Simulation summary

Within RPBE//rev-vdW-DF2, splitting of BH2N(CH3)2* into co-products N(CH3)2* and BH2* on the (110) face of molybdenum is found to have an activation barrier relative to the adsorbed reactant of 1.18 eV and an E_TS − E(gas-phase reactant) of -0.17 eV.
the reaction C2H2* → CHC* + H* on Ru(10-11) was studied in RPBE//rev-vdW-DF2, where its activation barrier relative to the adsorbed reactant equals 0.61 eV and its E_TS − E(gas-phase reactant) equals -2.01 eV.